Calculated properties

Calculations on the (010) surface of GaAl3PAs3 [Cm, #8] (thickness t = 4.0 Å) with SCAN yield a valence band maximum below the vacuum level of 5.88 eV.
With DFT-PBE, we obtain for GaAl5P3As3 [P1] a lattice constant a of 3.972 angstrom, a cell length b of 6.885 angstrom and a c of 10.51 angstrom.
With r2SCAN+SOC, we obtain for the (100) surface of W3Ge2Si4 [C2/m, #12] (thickness t = 6.0 Å) a DOS within ~0.2 eV of EF of 0.361 states/eV per atom.
Calculations on In2Al2P3As [Amm2, #38] with DFT-r2SCAN yield a me* of 0.32 mₑ.